First-principles data

Task: estimate the r2SCAN meta-GGA result for a suspended (001)-oriented film, 1.94 nm in thickness, of Al3Zr in No. 139 (D023 structure, 13 atomic layers, both faces Al-terminated and cut 2.14 Å above the next Al/Zr layer).
Answer: density of states at the Fermi level 0.428 states/(eV atom)

Task: estimate the r2SCAN on PBEsol geometries result for random substitution of calcium by silicon in CaSi2 in No. 166 (6.1 per 100 lattice sites, or 18% of the Ca sites) (remark: many defects may have changed form on relaxing; not fully relaxed).
Answer: density of states at the Fermi level 0.23 states/(eV atom)

Task: estimate the DFT (PBEsol) result for random substitution of cobalt by iridium in CoSi2 in No. 225 (2.9 per 100 lattice sites, or 9% of the Co sites).
Answer: density of states at the Fermi level 0.32 states/(eV atom)

Task: estimate the PBEsol on rescaled r2SCAN geometries result for a suspended (010)-oriented film, 0.62 nm in thickness, of TiSi2 in No. 70 (with a the shortest axis and c the longest, 9 atomic layers, both faces Si-terminated and cut 0.72 Å above the next Ti layer, with 4.9 O atoms/nm² adsorbed in an ordered layer on the top face).
Answer: DOS at E_F per conductor atom 0.386 states/(eV atom)

Q: What does LDA on PBEsol geometries give for randomly placed Cl atoms on N sites in TaN in Fm-3m (12.0 per 100 lattice sites, or 24% of the N sites) (remark: the perfect host distorts too; the lattice partly rebuilt itself on relaxing; a cell changed shape, which a film might not allow; not fully relaxed)?
A: The density of states at the Fermi level is 0.36 states/(eV atom).

Task: estimate the DFT (PBEsol) result for randomly placed Zr atoms on Cu sites in Cu in Fm-3m (12.0 per 100 lattice sites).
Answer: density of states at the Fermi level 0.45 states/(eV atom)

Task: estimate the r2SCAN meta-GGA result for a suspended (10-10)-oriented film, 0.44 nm in thickness, of Ta2N in No. 164 (5 atomic layers, both faces Ta-terminated and cut 0.89 Å above the next Ta layer).
Answer: density of states at the Fermi level 0.881 states/(eV atom)

Task: estimate the LDA on PBEsol geometries result for random substitution of aluminum by tantalum in RuAl in No. 221 (6.1 per 100 lattice sites, or 12% of the Al sites).
Answer: density of states at the Fermi level 0.73 states/(eV atom)

Task: estimate the r2SCAN on PBEsol geometries result for a-Ru54Si36N10 (melt-quenched) (remark: a learned potential made the glass).
Answer: density of states at the Fermi level 0.55 states/(eV atom)

Task: estimate the DFT (PBEsol) result for random substitution of nickel by niobium in NiSi in No. 62 (12.0 per 100 lattice sites, or 24% of the Ni sites) (remark: the lattice partly rebuilt itself on relaxing; a cell changed shape, which a film might not allow; not fully relaxed).
Answer: density of states at the Fermi level 0.40 states/(eV atom)

Q: What does r2SCAN on PBEsol geometries give for random substitution of rhodium by gallium in Rh in No. 225 (12.0 per 100 lattice sites)?
A: The density of states at the Fermi level is 1.1 states/(eV atom).

Q: What does RPBE on rescaled r2SCAN geometries give for a suspended (111)-oriented film, 0.76 nm in thickness, of CoSi in No. 198 (12 atomic layers, unlike faces with the top one Co-terminated and cut 0.71 Å above the next Si layer, with 3 O atoms/nm² adsorbed in an ordered layer on the top face) (remark: functionals differ widely on its moments)?
A: The DOS at E_F per conductor atom is 0.554 states/(eV atom).

Task: estimate the DFT (PBEsol) result for a-Ru35Zr65 (melt-quenched) (remark: not fully relaxed; a learned potential made the glass).
Answer: density of states at the Fermi level 0.94 states/(eV atom)

Q: What does PBEsol on rescaled r2SCAN geometries give for a suspended (0001)-oriented film, 1.08 nm in thickness, of Os in No. 194 (5 atomic layers, with 7.7 N atoms/nm² adsorbed in an ordered layer on the top face)?
A: The DOS at E_F per conductor atom is 0.797 states/(eV atom).

Q: What does RPBE on rescaled r2SCAN geometries give for a free-standing 0.35 nm thick (111) film of AuAl2 in Fm-3m (3 atomic layers, both faces Al-terminated and cut 0.87 Å above the next Au layer)?
A: The density of states at the Fermi level is 0.398 states/(eV atom).

Task: estimate the r2SCAN on PBEsol geometries result for a-Ni72Al18C10 (melt-quenched, begun with parallel moments) (remark: some light atoms bonded to each other; this functional tends to overestimate metals' moments; a learned potential made the glass).
Answer: density of states at the Fermi level 0.67 states/(eV atom)

Q: What does RPBE on rescaled r2SCAN geometries give for a suspended (11-20)-oriented film, 3.06 nm in thickness, of WC in No. 187 (21 atomic layers) (remark: functionals differ widely on its moments)?
A: The density of states at the Fermi level is 0.215 states/(eV atom).

Task: estimate the r2SCAN on PBEsol geometries result for random substitution of iridium by rhodium in Ir in No. 225 (5.8 per 100 lattice sites).
Answer: density of states at the Fermi level 0.85 states/(eV atom)

Q: What does r2SCAN on PBEsol geometries give for random substitution of tungsten by chromium in W in No. 229 (25.0 per 100 lattice sites)?
A: The density of states at the Fermi level is 0.51 states/(eV atom).

Task: estimate the RPBE on rescaled r2SCAN geometries result for a free-standing 0.62 nm diameter [10-10] nanowire of Cu2Al3 in P-3m1 (15 atoms per repeat, as Al9Cu6) (remark: run without spin, though it may be magnetic).
Answer: density of states at the Fermi level 1.05 states/(eV atom)

Task: estimate the RPBE on rescaled PBEsol geometries result for a suspended (111)-oriented film, 1.13 nm in thickness, of Pt in No. 225 (5 atomic layers, with 7.5 Cl atoms/nm² adsorbed in an ordered layer on the top face).
Answer: DOS at E_F per conductor atom 2.40 states/(eV atom)